{"formula": "molybdenum mononitride (MoN)", "sg": "P63/mmc", "case": "point defect N_i (q = 0), supercell of 32 atoms, under nitrogen-rich conditions", "xc": "PET-OMAD-S (machine-learned potential)", "ΔEf [eV]": 2.6}
{"formula": "indium gallium aluminum oxide (InGaAl2O6)", "sg": "Cm", "case": "point defect V_Al (q = 0) (6-fold site), pure-element reservoirs, 30-atom supercell", "xc": "MACE-MPA-0 (machine-learned potential)", "ΔEf [eV]": 11.8}
{"formula": "germanium (Ge)", "case": "point defect H_i (q = 0), pure-element reservoirs, 32-atom supercell", "xc": "PET-MAD-S 1.6 (machine-learned potential)", "ΔEf [eV]": 1.2}
{"formula": "palladium gallium aluminum germanide (PdGa2Al2Ge)", "sg": "R3m", "case": "point defect Ge_Pd (q = 0), pure-element reservoirs, 24-atom supercell", "xc": "PBEsol", "ΔEf [eV]": 2.3}
{"formula": "Hf2Sn2S3Se5", "sg": "Pm", "case": "neutral S vacancy (site 2 of 3), 24-atom cell, from the pure elements", "xc": "r²SCAN+D3(BJ)", "remark": "doubtful", "ΔEf [eV]": 2.1}
{"formula": "BiNaF2Br2", "sg": "P4mm", "case": "point defect V_Na (q = 0), (001) biaxial strain ε = +2%, 24-atom cell, relative to the pure elements", "xc": "PBE", "ΔEf [eV]": 4.3}
{"formula": "ordered Mg0.125Zn0.875O", "sg": "Amm2", "case": "point defect Mg_Zn (q = 0) (site 3 of 4), pure-element reservoirs, 32-atom supercell", "xc": "LDA", "remark": "doubtful: it includes the strain energy of another functional's geometry", "ΔEf [eV]": -2.2}
{"formula": "ordered ZnTe0.5Se0.5", "sg": "P-4m2", "case": "point defect Zn_Te (q = 0), pure-element reservoirs, 32-atom supercell", "xc": "revPBE+D3(BJ)", "remark": "doubtful: it includes the strain energy of another functional's geometry", "ΔEf [eV]": 2.7}
{"formula": "ordered Ge0.5Si0.5O2", "sg": "Cmmm", "case": "point defect V_Ge (q = 0), pure-element reservoirs, 24-atom supercell", "xc": "MACE-MPA-0 (machine-learned potential)", "ΔEf [eV]": 10.1}
{"formula": "3R-molybdenum disulfide", "sg": "R3m", "case": "point defect V_S (q = 0) (site 2 of 2), 36-atom supercell at +1.5% equibiaxial strain parallel to (0001), Mo-rich growth conditions", "xc": "PBE+D3(BJ)", "ΔEf [eV]": 1.8}
{"formula": "WSSe", "sg": "P-6m2", "case": "point defect V_Se (q = 0), pure-element reservoirs, 24-atom supercell", "xc": "LDA", "remark": "doubtful: it includes the strain energy of another functional's geometry", "ΔEf [eV]": 2.9}
{"formula": "Fe-Pt-Pd-Ni compound FePtPd2Ni4", "sg": "P4mm", "case": "point defect Fe_Ni (q = 0) (next to 4 Ni, 4 Pd and 4 Pt), pure-element reservoirs, 32-atom supercell", "xc": "SevenNet-l3i5 (machine-learned potential)", "ΔEf [eV]": -0.4}
{"formula": "GaAlPSb", "sg": "R3m", "case": "neutral Sb-on-Al antisite, 28-atom cell, from the pure elements", "xc": "PET-OMAD-S (machine-learned potential)", "ΔEf [eV]": 1.5}
{"formula": "thenardite (sodium sulfate)", "case": "point defect V_Na (q = 0), pure-element reservoirs, 42-atom supercell", "xc": "r²SCAN+D4", "ΔEf [eV]": 5.3}
{"formula": "Na2IrO3", "sg": "C2/m", "case": "neutral O vacancy (site 2 of 2), 36-atom cell, from the pure elements", "xc": "MACE-MPA-0 (machine-learned potential)", "ΔEf [eV]": 3.8}
{"formula": "indium gallium aluminum antimonide (InGa2AlSb4)", "sg": "Pmm2", "case": "point defect Al_i (q = 0), biaxially strained by -2.25% in the (100) plane (tetragonal {100}), cell of 32 atoms, relative to the elemental phases", "xc": "PBEsol", "remark": "doubtful", "ΔEf [eV]": 1.9}
{"formula": "rock-salt tantalum carbide", "sg": "Fm-3m", "case": "point defect O_i (q = 0), supercell of 32 atoms, under tantalum-rich conditions", "xc": "PBE", "remark": "doubtful: it includes the strain energy of another functional's geometry", "ΔEf [eV]": 2.9}
{"formula": "magnesium zinc telluride (MgZn2Te3)", "sg": "Imm2", "case": "point defect V_Mg (q = 0), pure-element reservoirs, 30-atom supercell", "xc": "PBEsol", "remark": "doubtful", "ΔEf [eV]": 3.2}
{"formula": "C15 Cr2Nb", "sg": "Fd-3m", "case": "point defect Nb_Cr (q = 0), supercell of 24 atoms, under chromium-rich conditions", "xc": "PBE", "ΔEf [eV]": 0.6}
{"formula": "silver gold oxide (AgAuO)", "sg": "Cmme", "case": "point defect V_O (q = 0), pure-element reservoirs, 24-atom supercell", "xc": "PBEsol", "ΔEf [eV]": 0.5}
{"formula": "zirconium titanium nitride (Zr2TiN3)", "sg": "I4/mmm", "case": "point defect V_Zr (q = 0), pure-element reservoirs, 30-atom supercell", "xc": "PBEsol", "remark": "doubtful: it includes the strain energy of another functional's geometry", "ΔEf [eV]": 3.6}
{"formula": "pyrophanite (manganese titanate)", "sg": "R-3", "case": "point defect V_Mn (q = 0), pure-element reservoirs, 40-atom supercell", "xc": "PBEsol", "remark": "doubtful", "ΔEf [eV]": 1.7}
{"formula": "GeSi9", "sg": "R3m", "case": "neutral Si vacancy (site 4 of 9), 30-atom cell, Si-rich", "xc": "rSCAN", "remark": "doubtful: it includes the strain energy of another functional's geometry", "ΔEf [eV]": 3.9}
{"formula": "hafnium zirconium carbide (Hf2ZrC3)", "sg": "P-3m1", "case": "point defect C_i (q = 0), pure-element reservoirs, 24-atom supercell", "xc": "r2SCAN", "ΔEf [eV]": 4.2}